Simulation summary

Compound & Case & Method & Remark & Result \\
\hline
one Rh atom on defect-free freestanding single-layer 1T-HfSe$_{2}$ & - & HSE06+rVV10 on r²SCAN+rVV10 geometries & the same calculation in r2SCAN+rVV10 missed its lab check & maximum binding energy over all sites, relative to the free atom (positive = bound) 3.82 eV \\
5-layer stack of WS2 in AbA BcB CaC BcB CbC stacking & registry given bottom first, anions in caps & r²SCAN+rVV10 & not checked against measurements & average electrostatic potential at the atoms of layer 2 relative to those of layer 1 (layers numbered from the bottom) -46.5 mV; Δn$_{e}$ transferred upwards from layer 1 to layer 2 1.64 ×10¹² cm⁻²; average electrostatic potential at the atoms of layer 3 relative to those of layer 2 (layers numbered from the bottom) -54.3 mV; Δn$_{e}$ transferred upwards from layer 2 to layer 3 1.71 ×10¹² cm⁻²; average electrostatic potential at the atoms of layer 4 relative to those of layer 3 (layers numbered from the bottom) 53.8 mV; Δn$_{e}$ transferred upwards from layer 3 to layer 4 -1.69 ×10¹² cm⁻² \\
polar orthorhombic (Pca21) Hf0.5Zr0.5O2 with N on 3.12% of the anion sites and compensating vacancies on 1.56% of the O sites & stress-free, one quasi-random Hf16Zr16O61N2 cell & DFT-LDA & not checked against measurements & calculated electronic band gap (counting any defect levels) 3.28 eV \\
gas-phase reaction [Mg(SiH3)2]2 → 2 Mg(SiH3)2 & - & a collision-limit estimate on ωB97M-V//PBE0-D3(BJ) & not checked against measurements & upper-limit estimate of log10(k$_{∞}$ / s⁻¹) at T = 200 °C 9.0; upper-limit estimate of log10(k$_{∞}$ / s⁻¹) at T = 300 °C 10.7; upper-limit estimate of log10(k$_{∞}$ / s⁻¹) at T = 400 °C 11.9 \\
unsaturated bond on a Si atom bonded to three other Si atoms, close to the interface of Al$_{2}$O$_{3}$ on Si(001) & 0.9 Å into the Si from interface 1, the upper (001) face of Si against Al2O3, total charge 0, reaction: Si• + H2 → Si-H + H & LC-ωPBE & one path at one site in one model; the bonds that change differ from those named; the released atom ends up bonded, not free; the same calculation in HSE06 missed its lab check & barrier for the forward reaction 1.05 eV; back-reaction barrier, E$_{b}$,rev 1.76 eV; energy of reaction (final minus initial state) -0.70 eV \\
amorphous Si$_{3}$N$_{4}$ film surface with NH$_{2}$ and NH site densities of 4.3 and 4.3 nm⁻², respectively & HfCl4 adsorbed on a full inhibitor layer of benzenethiol (bound by PhSH + NH2* → C6H5S* + NH3; 3.4 per nm²), lateral cell area: 1.16 nm² & r²SCAN+rVV10 & not checked against measurements; one patch of a glass that a learned potential made; the slab has a lower form & molecular adsorption energy, E(surface + molecule) − E(surface) − E(molecule) -0.46 eV \\
first transition state in the aqueous cleavage of the Si-O bond of Si(OSiH3)2F-OSiH3 (a cluster model of SiO2) by water (helped by NH4⁺) & 3 further explicit waters, etchant at 1 mol/L, associative path; at this point: Si-O forms & B3LYP-D4/C-PCM & - & r(Si–O_leaving) 1.637 Å; magnitude of the imaginary vibrational frequency 113 1/cm; bond-forming Si–O distance 2.281 Å; angle of the bond being formed to the leaving-group bond 83 ° \\
amorphous InGaZnO$_{4}$ (a-InGaZnO$_{4}$) & In atom (bonded to 5 O at 2.07 to 2.18 Å), melt-quench model no. 2, without defects & LAK on r²SCAN geometries & such values missed their lab check, which had only other elements; a learned potential made the glass & C_Q (e²qQ/h) of ¹¹⁵In -157 MHz \\